Sc3LiIn3Si2 [P-62m], on the lattice of Sc3CuIn3Si2 / AM05 / calculated energy band gap 0.00 eV
MgHfN2 (magnesium hafnium nitride) [R-3m] / SevenNet-l3i5 (machine-learned potential) / formation enthalpy -1.50 eV per atom
Ag2CdZrO4 [I-4] / r²SCAN / lowest optical phonon frequency at Γ (imaginary shown as negative) 18.02 cm-1
Al5P4Sb [I-4] / GFN1-xTB (tight binding) / lowest optical phonon frequency at Γ (imaginary shown as negative) 91.39 cm-1
CrRh3 intermetallic [Pm-3m] / r²SCAN / lowest optical phonon frequency at Γ (imaginary shown as negative) 170.4 cm-1
MgY2F8 (magnesium yttrium fluoride) [C2/m], ε_[010] = +3%, uniaxial / r²SCAN / longest center-to-vertex distance in the Mg coordination polyhedron 2.025 Å / average transverse strain -0.580 %
CoNiB [Fmmm] / HSE06 / volume per atom 8.8 Å³/atom
VMoPt4 intermetallic [Pmmm] / r²SCAN / density of states N(E) averaged over approximately EF ± 0.4 eV 0.629 states/eV per atom
chalcopyrite ZnGeSb2, -1.5% biaxial strain parallel to (001) / LDA / strain energy 3.458 meV atom⁻¹ / ⟨σ∥⟩ (tension positive) -1.390 GPa
CsAuPbTe2 [Cmme], on the lattice of CsAuCdTe2 / HSE06 / calculated minimum direct band gap 0.568 eV
MgAu2O4 (magnesium gold oxide) [I41/a] / r²SCAN / electron effective mass 3.84 m_0
NdFe2Si2 [I4/mmm] / GGA-PBEsol / volume per atom 14.8 Å³/atom
Sn3ZrS7Se [P3m1], strained +1.12% in shear between [11-20] and [1-100] / rVV10 (remark: without LO-TO splitting) / highest-frequency Γ mode without LO–TO splitting 328 cm-1
Mg2Hf2Pd intermetallic [I4/mmm] / HSE06 / calculated energy band gap 0.00 eV
AlGa2InP3Sb [Cm] / AM05 (remark: doubtful: it includes the strain energy of another functional's geometry) / alloy formation enthalpy from the R3m parent compounds In3AlP3Sb and Ga3AlP3Sb 12.51 meV atom⁻¹
Mg2ScPb intermetallic [P4/mmm] / GGA-PBEsol / volume per atom 22.1 Å³/atom